Crystal; System; Theory; Remark; Result
reduced-density amorphous InGaZnO4 (ρ = 4.75 g cm⁻³); In atom (bonded to 5 O at 2.06 to 2.22 Å), quenched, defect-free, sample ID 5; HSE06 on r2SCAN geometries; "such values missed their lab check, which had only other elements; a learned potential made the glass"; QCC C_Q for In-115 -186 MHz
amorphous InGaZnO_x (In/Ga/Zn molar ratio 2/1/1); "In atom (bonded to 6 O; to 5 O without the defect; 2.98 Å from the defect) at an O vacancy (charge +2; the missing O was bonded to 2 In and 2 Ga; nearest metals In at 2.2 Å, In at 2.5 Å, Ga at 2.5 Å, Ga at 2.6 Å and In at 3.0 Å)"; r²SCAN; "such values missed their lab check, which had only other elements; a learned potential made the glass; includes a lasting rearrangement of the glass"; "QCC C_Q for In-115 111 MHz; quadrupole asymmetry parameter η 0.24"
non-crystalline In-Ga oxide of metal composition In:Ga = 3:1; In atom (bonded to 6 O at 2.10 to 2.33 Å), quenched, defect-free, sample ID 2; LAK on r2SCAN geometries; "such values missed their lab check, which had only other elements; a learned potential made the glass"; QCC C_Q for In-115 -156 MHz
amorphous InGaZnO_x (In/Ga/Zn molar ratio 4/1/1); In atom (bonded to 5 O at 2.09 to 2.22 Å), quenched, defect-free, sample ID 2; r²SCAN; "such values missed their lab check, which had only other elements; a learned potential made the glass"; "QCC C_Q for In-115 282 MHz; quadrupole asymmetry parameter η 0.82"
amorphous InGaZnO_x (In/Ga/Zn molar ratio 10/1/1); "In atom (bonded to 5 O; 2.62 Å from the defect) at interstitial H (charge +1; as a hydroxyl; nearest metals In at 2.6 Å, In at 2.6 Å, In at 3.0 Å, In at 3.1 Å and In at 3.2 Å)"; r²SCAN; "such values missed their lab check, which had only other elements; a learned potential made the glass; includes a lasting rearrangement of the glass"; "QCC C_Q for In-115 204 MHz; quadrupole asymmetry parameter η 0.68"
amorphous In2O3; In atom (bonded to 5 O at 2.06 to 2.33 Å), defect-free, quenched sample 1; r²SCAN; "such values missed their lab check, which had only other elements; a learned potential made the glass"; "QCC C_Q for In-115 102 MHz; quadrupole asymmetry parameter η 0.13"
amorphous In-Ga-Zn oxide (In:Ga:Zn = 2:2:1); "In atom (bonded to 6 O; 3.70 Å from the defect) at interstitial H (charge -1; as a hydroxyl; nearest metals Ga at 2.4 Å, Zn at 2.4 Å, Ga at 2.6 Å, In at 2.8 Å and Zn at 2.9 Å)"; LAK on r2SCAN geometries; "such values missed their lab check, which had only other elements; a learned potential made the glass; it may ionize in a larger cell; metals trap two of the electrons, and in HSE06 such forms are almost never as stable as charge +1; the sign means little, as η is near 1"; QCC C_Q for In-115 -274 MHz
amorphous In-Ga-Zn oxide (In:Ga:Zn = 3:1:2); "In atom (bonded to 5 O; to 6 O without the defect; 2.51 Å from the defect) at an O vacancy holding one H (charge +1; as H on metal; the missing O was bonded to 1 In, 1 Ga and 2 Zn; nearest metals Zn at 2.0 Å, Zn at 2.0 Å, In at 2.5 Å, Ga at 2.9 Å and Ga at 3.2 Å)"; r²SCAN; "such values missed their lab check, which had only other elements; a learned potential made the glass"; "QCC C_Q for In-115 222 MHz; quadrupole asymmetry parameter η 0.31"
amorphous InGaZnO_x (In/Ga/Zn molar ratio 1/1/4); "In atom (with a share of the trapped electrons; neighbours O at 2.19, 2.28, 2.34 and 2.63 Å; nearest metal In at 3.36 Å; 1.83 Å from the defect) at an O vacancy (charge 0; the missing O was bonded to 2 In and 2 Zn; nearest metals In at 1.8 Å, In at 2.2 Å, Zn at 2.4 Å, Zn at 3.0 Å and Zn at 3.4 Å)"; HSE06 on r2SCAN geometries; "such values missed their lab check, which had only other elements; a learned potential made the glass; it may ionize in a larger cell"; "QCC C_Q for In-115 318 MHz; quadrupole asymmetry parameter η 0.54"
amorphous In-Ga-Zn oxide (In:Ga:Zn = 4:2:3); "In atom (bonded to 6 O; to 4 O without the defect; 2.76 Å from the defect) at interstitial H (charge +1; as a hydroxyl; nearest metals Zn at 2.4 Å, Zn at 2.5 Å, Zn at 2.6 Å, In at 2.8 Å and In at 3.6 Å)"; r²SCAN; "such values missed their lab check, which had only other elements; a learned potential made the glass; includes a lasting rearrangement of the glass"; "QCC C_Q for In-115 -205 MHz; quadrupole asymmetry parameter η 0.76"
amorphous InGaZnO_x (In/Ga/Zn molar ratio 5/1/3); "In atom (bonded to 6 O; 3.49 Å from the defect) at interstitial H (charge -1; as H on metal; nearest metals In at 1.9 Å, In at 2.1 Å, Ga at 2.2 Å, Zn at 3.0 Å and Zn at 3.1 Å)"; r²SCAN; "such values missed their lab check, which had only other elements; a learned potential made the glass; usually not the lowest form at this charge"; "QCC C_Q for In-115 -126 MHz; quadrupole asymmetry parameter η 0.85"